DFT results

antipolar o-ZrO2 (Pbca) with 18.8% Pr cation substitution compensated by 4.69% vacancies on the O sublattice, unstressed, disorder represented by a single Zr26Pr6O61 quasirandom cell; HSE06 on r2SCAN+rVV10 geometries (remark: not checked against measurements); energy relative to the m-phase: 12.3 meV per formula unit